Q: What does r2SCAN+rVV10 give for CsCu3TiS4 (C222_1) (species: Cu)?
A: The energy to give off solid Cu is 0.37 eV per Cu atom and the mass fraction released as Cu in the first step is 9.5 %.